First-principles data

1. tetragonal (P42/nmc) ZrO2 doped with 12.5 at.% Ti (cation basis), +2% biaxial strain relative to the polar phase's (111) plane, lowest-energy orientation for this phase, one Zr28Ti4O64 SQS cell: r2SCAN+rVV10 (remark: not checked against measurements; the tetragonal cell is distorted, and is tetragonal only on average) shortest edge of the pseudocubic cell 5.064 Å, middle edge of the pseudocubic cell 5.085 Å, longest edge of the pseudocubic cell 5.283 Å
2. bare molybdenum(110), Mo(CO)6 adsorbed on a full inhibitor layer of pivalic acid (bound by tBuCOOH → C5H9O* + O* + ½ H2; 2.6 per nm²), less one molecule per cell,, 1.54 nm² periodic slab model: transition-state theory on r2SCAN+rVV10 (remark: not checked against measurements; with estimated vibrations) Arrhenius activation energy of molecular desorption (250 °C) 0.94 eV, log10 of the prefactor of molecular desorption in s⁻¹ (250 °C) 20.5, log10 of the rate constant of molecular desorption in s⁻¹ (150 °C) 9.3, log10 of the rate constant of molecular desorption in s⁻¹ (250 °C) 11.5, log10 of the rate constant of molecular desorption in s⁻¹ (350 °C) 12.9
3. polar orthorhombic (Pca21) ZrO2 with Ba on 3.12% of the cation sites and compensating vacancies on 1.56% of the O sites, (111) film at -2% biaxial strain, one quasi-random Zr31BaO63 cell: HSE06 on r2SCAN+rVV10 geometries (remark: not checked against measurements) theoretical band gap (counting any defect levels) 5.3 eV
4. amorphous In-Ga oxide (In:Ga = 3:1), Ga atom (bonded to 5 O; 3.90 Å from the defect) at an O vacancy holding one H (charge -1; as H on metal; the missing O was bonded to 1 In and 2 Ga; nearest metals Ga at 1.7 Å, Ga at 1.9 Å, In at 2.0 Å, In at 3.2 Å and Ga at 3.2 Å): r²SCAN (remark: not checked against measurements; a learned potential made the glass; it may ionize in a larger cell; metals trap two of the electrons, and in HSE06 such forms are almost never as stable as charge +1; without the cell's charged background, about 0.2 eV higher per unit of positive charge; with the core hole its sign may differ) initial-state Ga 1s binding-energy shift (relative to its element's mean in the defect-free film) -0.25 eV, initial-state Ga 1s binding-energy shift (relative to the same atom without the defect) -0.04 eV
5. the transition state of the gas-phase reaction SiCl(CH3)3 + Si(OH)(NH2)3 → Si(CH3)3(OSi(NH2)3) + HCl, singlet path; second reactant: a molecular model of a silanol on nitride; surface modeled: silicon nitride: ωB97X-D3(BJ) H-Cl distance (forming bond) 2.16 Å, H-Cl Mayer bond order (forming bond) 0.09
6. iodine transfer from adsorbed SiClI3 to the Si-terminated TiSi(210) surface (b < c < a setting) to form adsorbed SiClI2: rev-vdW-DF2 (remark: this method missed its lab check; it probably has a faster way to split) energy of the transition state relative to the gas-phase reactant -2.21 eV
7. gas-phase DEA reaction Si2HCl5 + e⁻ → SiHCl2SiCl2⁻ + Cl, parent molecule: pentachlorodisilane: r2SCAN-D4//ωB97X-D3(BJ) (remark: not checked against measurements) thermochemical threshold energy at 0 K 1.70 eV
8. amorphous In-Ga-Zn oxide (In:Ga:Zn = 1:4:1), O atom (bonded to 2 Ga and 1 Zn; 3.20 Å from the defect) at an O vacancy holding two H (charge +2; as one H on metal and a hydroxyl; the missing O was bonded to 3 Ga; nearest metals Ga at 1.8 Å, Ga at 2.4 Å, Ga at 2.8 Å, Ga at 2.9 Å and Ga at 3.1 Å): r²SCAN (remark: not checked against measurements; a learned potential made the glass; without the cell's charged background, about 0.2 eV higher per unit of positive charge; with the core hole its sign may differ) initial-state O 1s binding-energy shift (relative to its element's mean in the defect-free film) -0.19 eV, initial-state O 1s binding-energy shift (relative to the same atom without the defect) 0.26 eV